First-principles data

## silicon nitride [#176], brittle cleavage on a (10-10) plane containing an interstitial hydrogen layer, β-Si3N4-type structure, 4.53 H per nm² or 1 per primitive cell of the plane, neutral cell, cut between atomic planes 1.24 Å apart, with Si outermost on both sides
r2SCAN+rVV10 on r2SCAN geometries results
remark: not checked against measurements; may be of another magnetic state; may depend on the slab's thickness
change in the relaxed work of separation per H atom (its segregation energy from the crystal to the new surface, negative if it embrittles): -3.40 eV
relative change in the relaxed work of separation (from the pure crystal's): -46.6 %
relaxed work of separation (both faces together): 2.82 J/m²

## gallium oxide [#12], brittle cleavage on a (100) plane containing an interstitial hydrogen layer, β-gallia-type structure, axes b < c < a, β = 104°, 11.29 H per nm² or 2 per primitive cell of the plane, neutral cell, cut between atomic planes 1.83 Å apart, with O outermost on both sides
r2SCAN+rVV10 on r2SCAN geometries results
remark: not checked against measurements; the guests' form in the crystal is probably only metastable
change in the relaxed work of separation per H atom (its segregation energy from the crystal to the new surface, negative if it embrittles): -0.92 eV
relative change in the relaxed work of separation (from the pure crystal's): -92.8 %
relaxed work of separation (both faces together): 0.129 J/m²

## copper [#225], brittle cleavage on a (111) plane containing an interstitial hydrogen layer, 2.01 H per nm² or 1 per 9 primitive cells of the plane, neutral cell, cut between atomic planes 2.06 Å apart
RPBE on rescaled r2SCAN geometries results
change in the relaxed work of separation per H atom (its segregation energy from the crystal to the new surface, negative if it embrittles): -0.64 eV
relative change in the relaxed work of separation (from the pure crystal's): -8.7 %

## Fe [Im-3m], cleavage through a sheet of interstitial H in the (110) plane, 4.55 H per nm² or 1 per 4 primitive cells of the plane, neutral cell, cut between atomic planes 1.97 Å apart
r2SCAN+rVV10 on rescaled PBEsol geometries results
change in the relaxed work of separation per H atom (its segregation energy from the crystal to the new surface, negative if it embrittles): -0.90 eV
relative change in the relaxed work of separation (from the pure crystal's): -10.9 %